Within r2SCAN, 4H-SiC (space group P6₃mc) in which S replaces 6.25% of the Si atoms (3.0×10²¹ cm⁻³) (periodic array of neutral dopants, site beside 4 C (quasi-cubic), at the undoped r2SCAN lattice, lowest competing form, moved to the site beside 4 C (hexagonal), site symmetry m) (remark: not checked against measurements) is found to have an energy relative to the preferred form with site symmetry m of 0.37 eV, a mean nearest-neighbor distance of S of 2.002 Å, a shortest nearest-neighbor distance of S of 1.791 Å, a longest nearest-neighbor distance of S of 2.590 Å and a displacement of S from the lattice site of 0.60 Å.